formula; symmetry; system; functional; remark; result
shorted capacitor of monoclinic (P21/c) HfO2 (001) between RuAl(110) electrodes; -; 8 cation planes thick, clamped to the polar phase's lattice, twofold axis a along the polar phase's long axis, CsCl-type RuAl strained to fit the film, abrupt single-domain model, planes counted from an interface, mean of both sides; r2SCAN+rVV10; not checked against measurements; "density of states at the Fermi level in cation plane 1 0.0705 per eV per cation; density of states at the Fermi level in cation plane 2 0.0033 per eV per cation; density of states at the Fermi level in cation plane 3 0.00021 per eV per cation; density of states at the Fermi level in cation plane 4 1.3e-05 per eV per cation"
w-aluminium nitride; -; scandium substituting for aluminum neighboring a nitrogen vacancy, charge 0, spin 1/2, about Cs symmetry, nucleus: Al with 3 N at 1.88 to 1.90 Å, 2.93 Å from the atom with the most spin; DD-PBE0 on HSE06 geometries; the isotropic part lacks core polarization; "isotropic ²⁷Al hyperfine coupling a -35.6 MHz; axial ²⁷Al hyperfine coupling b (A∥ = a + 2b) -2.62 MHz"
a Ge dangling bond (backed by three Si) near the interface of SiO2 on relaxed Si0.75Ge0.25(001); -; 0.5 Å into the Si0.75Ge0.25 from interface 2, total charge 0, reaction: Ge• + HF → Ge-F + H; LC-ωPBE; "one path at one site in one model; not checked against measurements"; "energy of the initial state relative to the neutral dangling bond alone and HF in the gas -0.12 eV; energy of the transition state relative to the neutral dangling bond alone and HF in the gas 2.11 eV; energy of the final state relative to the neutral dangling bond alone and HF in the gas 1.34 eV; reaction energy from separated reactants to separated products 1.28 eV"
clean (111) surface of copper; -; "surface Cu atom (bonded to 9 Cu, and to Al of the adsorbate; 0.1 Å below the adsorbate-free surface's top heavy atom) beside intact adsorbed Al(OMe)3, adsorbed at a surface density of 1.14 × 10¹⁴ per cm²"; r2SCAN on r2SCAN+rVV10 geometries; -; "Bader charge of Cu (ground state) -0.47 e; Bader charge of Cu (with the core hole, counting its charge) -0.03 e"
Al(C2H5)3* ⟶ Al(C2H5)2* + C2H5* on Al/Ir-terminated IrAl(110) with a prior C2H5 areal density of 3.9 per nm²; -; surface cell area 1.02 nm²; optB88-vdW//rev-vdW-DF2; "the same calculation in rev-vdW-DF2 missed its lab check on clean surfaces' barriers; an adsorbed state may be short-lived; it may split as it lands"; activation barrier from the adsorbed reactant 0.26 eV
Pbca-Hf0.5Zr0.5O2 (antipolar orthorhombic polymorph); -; epitaxially strained to the (011) plane of the polar phase at +3% biaxial strain, in its own lowest-energy orientation, single Hf16Zr16O64 SQS; r2SCAN+rVV10; not checked against measurements; "shortest edge of the pseudocubic cell 5.020 Å; middle edge of the pseudocubic cell 5.096 Å; longest edge of the pseudocubic cell 5.408 Å"
amorphous InGaZnO4 (cooled at 3 K/ps); -; "O atom (bonded to 1 In and 2 Ga; 2.89 Å from the defect) at an O vacancy with one H 3.7 Å away (charge -1; as H on metal; the missing O was bonded to 1 In, 1 Ga and 2 Zn; the metals nearest to the vacant site are Ga at 1.2 Å, Ga at 1.7 Å, Ga at 2.8 Å, Zn at 3.0 Å and In at 3.3 Å)"; r2SCAN meta-GGA; "not checked against measurements; a learned potential made the glass; it may ionize in a larger cell; metals trap two of the electrons, and in HSE06 such forms are almost never as stable as charge +1; without the cell's charged background, about 0.2 eV higher per unit of positive charge; with the core hole its sign may differ"; "initial-state O 1s binding-energy shift (relative to its element's mean in the defect-free film) 0.07 eV; initial-state O 1s binding-energy shift (relative to the same atom without the defect) 0.09 eV"
step NH3* + F* → NH2* + HF* on Ir(211) with a preadsorbed F coverage of 12.8 nm⁻²; -; surface cell area 1.09 nm²; harmonic transition-state theory on rev-vdW-DF2; "this method missed its lab check on clean surfaces' barriers; the layer rearranges into a higher form than its reference, and a lower one may exist; an adsorbed state may be short-lived"; log10 of the backward rate constant in s⁻¹ (300 °C, per site at unit coverages) 7.6
ZnTe; F-43m; B on Zn's site, charge +1, no free-carrier scattering, 1e20 defects/cm³; PBEsol (partly with r2SCAN force constants) + T-matrix and Boltzmann transport; "the same calculation in r2SCAN missed its lab check on dopants that give free carriers; the defect's scattering is probably a little low"; "mean phonon-defect scattering rate from the force-constant change alone (0.5 THz) 0.050 ns⁻¹; mean phonon-defect scattering rate from the force-constant change alone (1 THz) 2.1 ns⁻¹; mean phonon-defect scattering rate from the force-constant change alone (1.5 THz) 24 ns⁻¹; mean phonon-defect scattering rate from the force-constant change alone (2 THz) 56 ns⁻¹"
Ga-Zn-O in the amorphous phase (Ga:Zn at. ratio 1:2); -; "O atom (bonded to 2 Ga and 1 Zn; 3.36 Å from the defect) at an O vacancy (charge 0; the missing O was bonded to 1 Ga and 3 Zn; nearest metals Ga at 1.4 Å, Zn at 2.0 Å, Zn at 2.4 Å, Zn at 2.5 Å and Ga at 3.4 Å)"; r2SCAN meta-GGA; "such values missed their lab check; a learned potential made the glass; includes a lasting rearrangement of the glass"; "quadrupole coupling C_Q of ¹⁷O 4.62 MHz; field-gradient asymmetry η 0.70"
amorphous oxide with a metal composition of In:Ga:Zn = 2:3:1; -; O atom (neighbours Ga at 1.84 Å (which has 4 O), Ga at 1.86 Å (5 O), Zn at 1.92 Å (5 O)), melt-quench model no. 2, without defects, 1 eV smearing, energy calibration from the experimental ZnO peak position; r2SCAN with a full core hole; "such values missed their lab check; a learned potential made the glass"; "onset of the O K-edge absorption (where the cross-section reaches 0.25 Mb) 532.81 eV; centroid of the O K-edge absorption (over 528 to 548 eV) 538.86 eV; peak energy of the O K-edge absorption (1st of 3 peaks) 534.6 eV; peak energy of the O K-edge absorption (2nd of 3 peaks) 538.1 eV; peak energy of the O K-edge absorption (3rd of 3 peaks) 540.0 eV"
clean (110)-oriented AlSb surface; -; "reaction H2O(g) → OH* + H* (dissociative adsorption; OH goes to the Al atom and H to the Sb atom) at two bonded surface atoms (bare Al and bare Sb), 1.61 nm² surface cell"; RPBE//r2SCAN+rVV10; not checked against measurements; "adsorption energy before reaction (negative if bound) -0.70 eV; reaction energy (from the separated reactants to the product) -0.48 eV"
elemental silicon; Fd-3m, No. 227; La_i at the core of the undissociated screw dislocation, Burgers vector 1/2⟨110⟩, line along ⟨110⟩, core structure: glide set, reconstructed with a double period, one defect per 15.4 Å of line; r2SCAN meta-GGA; -; "distance from La to its nearest atom (at the core, charge +1) 3.02 Å; Löwdin charge of La (at the core, charge +1) 0.62 e; distance of its best site from the core's centre (charge +1) 0.7 Å; excess Voronoi volume of its best site in the clean core (charge +1) 3.8 %"
La/Nb co-substituted Pca2₁ HfO2 (La on 6.25% of cation sites, Nb on 6.25% of cation sites); -; (001) film, -2% biaxial strain, Hf28La2Nb2O64 SQS cell, homogeneous polarization switching via Pbcm with O crossing the cation planes; HSE06 on r2SCAN+rVV10 geometries; -; computed band gap (at the transition state) 4.67 eV
hydroxylated (001)-oriented monoclinic ZrO2 surface with 7.5 × 10¹⁴ bridging OH/cm²; -; band of the antisymmetric Zr-O stretch of OH bonded to two Zr (2 modes per cell) at the reacting site after the step O-H* + HfCl4 → O-HfCl3* + HCl, cell area 1.1 nm²; rev-vdW-DF2; "not checked against measurements; the product may have lower forms; less sure, as it couples to atoms that were held"; infrared intensity (per cell, field normal to the surface) 9.7 km/mol
4H-SiC(000-1), with one H on each top C atom, after adsorbing 8.1 H per nm²; -; removal of one surface atom as SiH4(g), 0.98 nm² cell; r2SCAN+rVV10; "not checked against measurements; a rebuilt layer, which a real surface needn't reach; an upper bound; its electronic state is in doubt; not fully relaxed; on the hexagonally stacked one of this polytype's two terraces"; removal energy (at the easiest site found, with any ligands taken from the surface) 4.06 eV